Calculated properties

ZnSnBiSb [R3m] by r²SCAN+rVV10 -> magnitude of e²qQ/h at the Sb site 207 MHz, position of the highest-frequency peak in the antimony NQR spectrum 62.0 MHz
CaCoIr<sub>2</sub>Ga<sub>4</sub> [R-3m] by r2SCAN -> magnitude of e²qQ/h at the Co site 4.67 MHz, position of the highest-frequency peak in the cobalt NQR spectrum 0.951 MHz